rhombohedral InSbNi<sub>2</sub>O<sub>6</sub> [R3], -1% isotropic strain within the (0001) plane / DFT (PBEsol) (remark: doubtful) / calculated E<sub>g</sub> 0.15 eV